DFT results

DFT (r2SCAN) gives Na3O12W4 (Im-3, no. 204) a bulk modulus of 156 GPa.
DFT (r2SCAN) gives Mn3Pt7 (Cmmm, no. 65) a bulk modulus of 213 GPa.
DFT (r2SCAN) predicts that Al3CuDy (I4mm, no. 107) has a bulk modulus of 96 GPa.
DFT (r2SCAN) predicts that Al3Cu2 (P-3m1, no. 164) has a bulk modulus of 117 GPa.
r2SCAN+rVV10 gives Ni2Se3Ta (P2_1/m, no. 11) a bulk modulus of 43 GPa.
DFT (r2SCAN) gives Co15Ge16Mg16Pt (I-42m, no. 121) a bulk modulus of 87 GPa.
DFT-PBEsol predicts that C2Cr2V (Cmcm, no. 63) has a bulk modulus of 317 GPa.
DFT-PBEsol gives HfIr2Mg (Fm-3m, no. 225) a bulk modulus of 204 GPa.
r2SCAN+rVV10 gives Bi4MgTe7 (P-3m1, no. 164) a bulk modulus of 31 GPa.
r2SCAN+rVV10 gives HoKSe2 (R-3m, no. 166) a bulk modulus of 43 GPa.
r2SCAN+rVV10 gives N2RuSr2 (I4/mmm, no. 139) a bulk modulus of 77 GPa.
r2SCAN+rVV10 gives GaN2Y3 (P6_3/mmc, no. 194) a bulk modulus of 116 GPa.
DFT-PBEsol gives CoSe4V2 (C2/m, no. 12) a bulk modulus of 113 GPa.
r2SCAN+rVV10 gives BaAgInSn2 (I4mm) a bulk modulus of 52 GPa.
DFT (r2SCAN) gives MoNZr (P4/nmm, no. 129) a bulk modulus of 257 GPa.
DFT (r2SCAN) gives Hf2N3Sm (I4/mmm, no. 139) a bulk modulus of 229 GPa.